First-principles data

compound, space group, theory, result, expt.
Sr₂CuGa, "R3m, rhombohedral", DFT-r2SCAN, "electron–phonon coupling constant times mean square phonon energy (r2SCAN, including any spin–orbit correction) 51 meV²; r2SCAN logarithmically averaged phonon energy ħω_log, with the spin-orbit coupling correction if any 9.5 meV", -
cubic HfO2, Fm-3m, r2SCAN+rVV10, D_calc 10.88 g/cm^3; formation energy with respect to competing phases 71 meV per atom; energy of cohesion 7.92 eV atom⁻¹, "density = 10.43 g/cm³ (cubic); HfO2 (phase not stated): cohesive energy = 7.98 eV per atom (atomization enthalpy at 298 K, from measured heats, thermochemical cycle)"